Q: What does r²SCAN give for monoclinic Ba₄TlIn₃Sb₄ (Cm)?
A: The incompressibility is 31 GPa.

Q: What does PET-MAD-S 1.6 (machine-learned potential) give for tetragonal CaPtN (P4/mmm)?
A: The incompressibility is 108 GPa.

Task: estimate the PET-OMat-S (machine-learned potential) result for hexagonal Ni₂InSn (P6₃/mmc).
Answer: incompressibility 109 GPa

Q: What does PET-MAD-S 1.6 (machine-learned potential) give for monoclinic SnSi₂Ge₄C (Pm)?
A: The incompressibility is 79 GPa.

Task: estimate the PBEsol result for cubic ordered Ca₀.₂₅Ba₀.₇₅ (Fm3̄m).
Answer: incompressibility 10 GPa

Task: estimate the PBEsol result for V6RuPd (Pm-3).
Answer: incompressibility 230 GPa

Task: estimate the PBEsol result for monoclinic LaGd₃Y₄Bi₄ (C2/m).
Answer: incompressibility 60 GPa

Q: What does PBEsol give for trigonal NaLiMgS₂ (P3m1)?
A: The incompressibility is 38 GPa.

Task: estimate the PBEsol result for tetragonal Ta₃In (P4/mmm).
Answer: incompressibility 169 GPa

Q: What does PBEsol give for tetragonal Sc₃MnIn₂ (P4/mmm)?
A: The incompressibility is 85 GPa.

Task: estimate the r²SCAN result for tetragonal Cu₂AlInSe₄ (I4̄).
Answer: incompressibility 66 GPa

Q: What does vdW-DF give for cubic K₂HgSe (Fm3̄m)?
A: The incompressibility is 26 GPa.

Q: What does PBEsol give for InAlAsBi (Pmmn)?
A: The incompressibility is 62 GPa.

Q: What does PBEsol give for HfNb2TiC4 (P2/m)?
A: The incompressibility is 288 GPa.

Q: What does PET-MAD-S 1.6+D3(BJ) (machine-learned potential) give for tetragonal Sr₃Sc₂O₆ (I4/mmm)?
A: The incompressibility is 110 GPa.

Task: estimate the PET-OMAD-S (machine-learned potential) result for trigonal Sc₂O₂Te (P3̄m1).
Answer: incompressibility 122 GPa